Computed values

Q: What does r2SCAN+rVV10 give for Al(111) on top of Sn$_{2}$S$_{3}$(001)?
A: The shortest distance across is 2.29 Å and the interface dipole is -1.18 eV.

Q: What does r2SCAN+rVV10 give for KSmS$_{2}$(10$\bar{1}$4) on top of trigonal SiO$_{2}$(10$\bar{1}$0)?
A: The shortest distance across is 2.12 Å and the interface dipole is -1.94 eV.

Q: What does r2SCAN+rVV10 give for Nb(110) on top of rhombohedral MoS$_{2}$(0001)?
A: The shortest distance across is 2.46 Å and the interface dipole is -0.194 eV.

Q: What does r2SCAN+rVV10 give for MgO(100) on top of cubic C(110), lattice match 2?
A: The shortest distance across is 2.98 Å.